DFT results

Cu2Cd Laves phase (space group P6_3/mmc) by LAK (remark: not checked against measurements) → ρ₀λ product along a (constant mean free path approximation) 9.08 ×10⁻¹⁶ Ω m², ρ₀λ product along c (constant mean free path approximation) 11.0 ×10⁻¹⁶ Ω m², ρλ averaged over directions at constant λ 9.65 ×10⁻¹⁶ Ω m²
molecular O2 at an interstitial site in a-InGaZnO4 with a reduced density of 4.75 g/cm³, at a site beside a void where it rests at charge 0 as a triplet O2 molecule, with O bonded to no metal, and O bonded to no metal by HSE06 (remark: a learned potential made the glass; not checked against measurements, and a related check on crystals missed; one site in one model) → E_CBM - E(0/2-) 0.53 eV, E_CBM - E(0/-) 0.88 eV, E_CBM - E(-/2-) 0.17 eV
a single Ni adatom on Ni(111) by RPBE → nearest-neighbor Ni distance at the lowest-energy site 2.33 Å, height above the topmost atom of the clean surface at the most stable adsorption site 1.82 Å, Bader charge in the most favourable adsorption site 0.07 e, unsigned Hirshfeld spin moment of the adatom in its ground-state adsorption site 0.89 Bohr magnetons, E(hcp) − E(fcc) 0.009 eV
cleavage of the CI–H bond in gas-phase CHI by PBE0-D3(BJ)//ωB97X-D3(BJ) (remark: not checked against measurements; a ground state's spin is unsure) → ΔE_diss(0 K) 3.35 eV
Pca2_1 ZrO2 (010) slab in vacuum (6 cation layers), polar axis c, with 2 HF taken up on each face per 27 Å² cell by r2SCAN+rVV10 (remark: not checked against measurements; sensitive to the arrangement of H) → mean cation–F bond length for 2-coordinate F on the higher-vacuum-level side 2.25 Å, avg. F Bader charge (bound to 2 cations, higher-E_vac face) -0.78 e, mean cation–O bond length for 4-coordinate O on the higher-vacuum-level side 2.21 Å, avg. O Bader charge (bound to 4 cations, higher-E_vac face) -1.33 e, mean bond distance of OH bridging 2 cations on the side with the higher vacuum level 2.16 Å, average partial charge (Bader) on OH attached to 2 cations on the face where the vacuum level is higher -0.64 e
amorphous Ga2O3, Ga atom (bonded to 4 O; 3.01 Å from the defect) at interstitial H (charge +1; as a hydroxyl; nearest metals Ga at 2.5 Å, Ga at 2.6 Å, Ga at 2.9 Å, Ga at 3.0 Å and Ga at 3.3 Å) by r²SCAN (remark: not checked against measurements; a learned potential made the glass; without the cell's charged background, about 0.2 eV higher per unit of positive charge; with the core hole its sign may differ) → initial-state chemical shift of the Ga 1s binding energy from its mean in the defect-free film 0.39 eV, initial-state ΔBE(Ga 1s) vs. the same atom without the defect 0.07 eV
Rh (space group Fm-3m), free-standing 0.44 nm thick (111) film, 2 atomic layers, 300 K, current along [1-21] by RPBE on rescaled r2SCAN geometries (remark: not checked against measurements; the relaxation wasn't fully converged) → ballistic Landauer conductance per width 11.1 G₀/nm, G_ballistic/A 1.93 ×10¹⁵ S/m², Sharvin conductance per unit area relative to the bulk value 0.853, relative conductivity σ/σ_bulk (constant-τ approximation, same τ for both) 0.665
slab model of the tetragonal Hf0.5Zr0.5O2 (101) surface (P42/nmc, free-standing, 6 cation layers), indexed on a 3.6 × 3.6 × 5.2 Å cell, Hf and Zr in alternate planes, bare, doped with 1 Ge for Hf per 45 Å² cell, dopants in the outermost cation layer by LDA on r2SCAN+rVV10 geometries (remark: not checked against measurements) → Ge solution energy with rutile GeO2 as reactant and monoclinic HfO2 as product 0.189 eV per Ge, vacuum-level offset of the doped film minus that of the undoped film (dopant-side face relative to the opposite face) -0.02 eV
OSG (SiCOH) with two methyl groups per three Si atoms (modeled as Si27C18O45H54), reaction Si-CH3 + HCl → Si-Cl + CH4 of one molecule with one Si-CH3 bond, at one 1.84 Å bond picked for a low transition state, with the attacked Si bonded to 3 O and 1 C, and the leaving C to 3 H and 1 Si at angles of 109°, 112° and 112° to the bond by transition-state theory on r2SCAN+rVV10 (remark: not checked against measurements; the glass is a bond-switching model; no tunnelling or back reaction) → pre-exponential factor including the ZPE term at 900 °C (log10 of the value in s⁻¹) 12.6
gas-phase reaction HfCpCl3 + Si(OH)2(OSiH3)2 → Hf(OSi(OH)(OSiH3)2)Cl3 + CpH, second reactant: a molecular model of a geminal silanol; surface modeled: silica by ωB97X-D3(BJ) (remark: the new group bends back onto the metal, which a surface may not allow) → ΔS_rxn at 298 K and 1 bar -25.3 J/(mol K), ΔZPE_rxn -1.6 kJ/mol
fluorinated α-Al2O3 (0001) surface with an F coverage of 15.3 nm⁻², reaction Al(NMe2)* + F* + HNMe2(g) → Al(NMe2)2* + HF(g) at a top Al atom (originally bonded to 3 O and 3 F), 1.37 nm² cell by rev-vdW-DF2//r2SCAN+rVV10 (remark: not checked against measurements; a state may be metastable) → ΔE_rxn for the ligand-uptake step 2.27 eV
Pca2₁ ZrO2 with 3.12% Ba on cation sites, compensated by vacancies on 1.56% of O sites, clamped to the polar phase's (111) plane at -1% biaxial strain, in its own lowest orientation, one quasi-random Zr31BaO63 cell by PBEsol (remark: not checked against measurements) → energy relative to the polar orthorhombic Pca2_1 film 0.0 meV per formula unit
reaction AlH(Me-amd)* → Al(Me-amd)* + H* on Ru(0001), Me-amd: N,N'-dimethylacetamidinate by optB88-vdW//rev-vdW-DF2 (remark: the same calculation in rev-vdW-DF2 missed its lab check) → forward barrier Ea,fwd, referenced to the adsorbed reactant 0.12 eV
isolated Mo adatom on Mo(110) with 0.25 ML of Ni substituted into the surface layer by PBEsol (remark: not checked against measurements; the added element's arrangement is assumed) → minimum activation energy for surface diffusion by hopping 1.054 eV, surface exchange barrier 1.091 eV
hydroxylated monoclinic HfO2 (-111) facet with 2.3 terminal OH and 2.3 μ-OH groups per nm², O atom (bonded to C; accepting an H bond from O; one of 2 alike) of intact adsorbed Mo(CO)6, coverage 0.76 per nm² by PBEsol ΔSCF on r2SCAN+rVV10 geometries (remark: not checked against measurements; a bond of the surface opens) → core-level O 1s binding-energy shift (relative to O bonded to C in gaseous hexacarbonylmolybdenum) -1.46 eV
amorphous In-Zn oxide (In:Zn = 1:3), O atom (bonded to 1 In and 3 Zn; 2.72 Å from the defect) at interstitial H (charge -1; as a hydroxyl; nearest metals Zn at 2.4 Å, Zn at 2.5 Å, Zn at 2.6 Å, Zn at 2.6 Å and Zn at 2.7 Å) by r²SCAN (remark: not checked against measurements; a learned potential made the glass; it may ionize in a larger cell; metals trap two of the electrons, and in HSE06 such forms are almost never as stable as charge +1; without the cell's charged background, about 0.2 eV higher per unit of positive charge; with the core hole its sign may differ) → initial-state chemical shift of the O 1s binding energy from its mean in the defect-free film 0.24 eV, initial-state ΔBE(O 1s) vs. the same atom without the defect -0.06 eV
gaseous MoHCl, name: chlorohydridomolybdenum by B2GP-PLYP-D3(BJ)//ωB97X-D3(BJ) (remark: not checked against measurements) → VIE 8.61 eV, IE_ad (rearranged cation structure) 8.09 eV, vertical electron affinity 1.01 eV, AEA 1.74 eV, negative-ion vertical detachment energy 2.50 eV
gaseous WCl by PBE0-D3(BJ) → energy of the broken-symmetry quartet relative to the sextet 80.3 kJ/mol
cleavage of the Zn(SH)–H bond in gas-phase ZnH(SH) by ωB97M-V//ωB97X-D3(BJ) (remark: not checked against measurements) → ΔE_diss(0 K) 3.37 eV
TiSi2 (titanium disilicide) (space group Cmcm), point defect V_{Si} by r²SCAN (remark: this method missed its lab check on diffusion in compounds) → defect formation energy (effective), E_f^eff, for the on-stoichiometry crystal at 300 °C 0.90 eV
a-SiO2 with OH coverage of 4.1 nm⁻², Cl atom (in Cl2Zr; bonded to Zr; one of 2 alike) of the adsorbed product of the step O-H* + O-ZrCl3* → (O)2ZrCl2* + HCl (earlier: ZrCl4 binds at O-H and loses Cl as HCl), coverage 0.69 per nm² by HSE06 ΔSCF on r2SCAN+rVV10 geometries (remark: not checked against measurements; one small patch, and a learned potential made the glass; the surface is metastable, as it has a lower form; the product may have lower forms) → Cl 2p3/2 BE shift (reference: Cl attached to Zr in ZrCl4 vapor) -0.78 eV
[Cu(C2H3O2)2]⁻(aq), linear, singlet, ligand bound by 2 carboxyl O; ligand, in any protonation state: acetate by B3LYP-D4/C-PCM with no outer waters → zero point energy EZP 262.8 kJ/mol, number of atoms coordinated to Cu 2
bixbyite In2O3 (space group Ia-3), Mo on In's site, on the 24d site with 6 O neighbours at a mean 2.19 Å by r²SCAN → Bader charge on Mo for defect charge state q = +3 2.85 e, Bader charge on Mo for defect charge state q = +2 2.59 e, Bader charge on Mo for defect charge state q = +1 2.28 e
amorphous In-Ga oxide (In:Ga = 3:1), O atom (bonded to 3 In; to 4 In without the defect; 3.07 Å from the defect) at an O vacancy holding two H (charge +2; as one H on metal and a hydroxyl; the missing O was bonded to 3 In; nearest metals In at 1.8 Å, In at 2.2 Å, In at 2.3 Å, In at 3.7 Å and In at 3.7 Å) by r²SCAN (remark: such values missed their lab check; a learned potential made the glass; the sign means little, as η is near 1) → ¹⁷O quadrupolar coupling constant C_Q 2.82 MHz, quadrupolar asymmetry parameter ηQ 0.93